Simulation summary

The (110) surface of Sc2NiAl (P4/mmm) (11.3 Å film) was studied in PBEsol, where its surface energy σ equals 1.53 J/m^2.

a Ni8SnAs2(001) slab (P-1, #2) (t_film = 6.0 Å) was studied in HSE06 (remark: doubtful: it includes the strain energy of another functional's geometry), where its surface energy σ equals 1.64 J/m^2.

Within HISS+SOC, a Rb2NiSb2(100) slab (Cmcm, #63) (t_film = 7.3 Å) (remark: doubtful: it includes the strain energy of another functional's geometry) is found to have a surface energy σ of 0.16 J/m^2.

Within PET-OMAD-S (machine-learned potential), a La5Ga2(001) slab (C2/c, #15) (t_film = 13.0 Å) is found to have a surface energy σ of 0.84 J/m^2.

a EuFCl(100) slab (P4/nmm, #129) (t_film = 4.0 Å) was studied in PET-OMat-S (machine-learned potential), where its surface energy σ equals 0.22 J/m^2.

a TaNb2W3(110) slab (P4/mmm, #123) (t_film = 6.8 Å) was studied in LDA (remark: doubtful: it includes the strain energy of another functional's geometry), where its surface energy σ equals 3.43 J/m^2.

The (100) surface of HfZrNb2Sn2 (I4mm) (6.0 Å film) was studied in PBEsol, where its surface energy σ equals 2.11 J/m^2.

Within MEAM (force field), a CoPt4(10-11) slab (R-3m, #166) (t_film = 7.1 Å) is found to have a surface energy σ of 2.17 J/m^2.

a Ti6Sn2O(0001) slab (P-3m1, #164) (t_film = 14.2 Å) was studied in HSE06 (remark: doubtful: it includes the strain energy of another functional's geometry), where its surface energy σ equals 2.04 J/m^2.

Within HSE06, a TaNbW6(010) slab (Imm2, #44) (t_film = 6.7 Å) (remark: doubtful: it includes the strain energy of another functional's geometry) is found to have a surface energy σ of 3.66 J/m^2.

a SrCoNi2(11-20) slab (R-3m, #166) (t_film = 4.0 Å) was studied in mBEEF (remark: doubtful: it includes the strain energy of another functional's geometry), where its surface energy σ equals 1.29 J/m^2.

Within HSE06, a MgLa2MnO6(11-20) slab (R-3, #148) (t_film = 5.5 Å) is found to have a surface energy σ of 1.15 J/m^2.

Within PBEsol, the (110) surface of RuCo2Al3 (P4/mmm) (8.2 Å film) is found to have a surface energy σ of 2.47 J/m^2.

Within r²SCAN+D3(BJ), a CaIn2Ir4Ge4(001) slab (I-42m, #121) (t_film = 13.1 Å) is found to have a surface energy σ of 2.10 J/m^2.

a ScSi(001) slab (Pnma, #62) (t_film = 7.9 Å) was studied in LDA (remark: doubtful: it includes the strain energy of another functional's geometry), where its surface energy σ equals 2.04 J/m^2.

a K2NaBi(10-10) slab (P63/mmc, #194) (t_film = 9.8 Å) was studied in PET-OMAD-S (machine-learned potential), where its surface energy σ equals 0.41 J/m^2.